{"compound": "BiSb3Se2S4", "space_group": "Pm", "method": "rev-vdW-DF2", "atomic volume [Å³/atom]": 26}
{"compound": "In2Pd5AgAu2", "space_group": "Pm", "method": "DFT-PBE", "atomic volume [Å³/atom]": 18}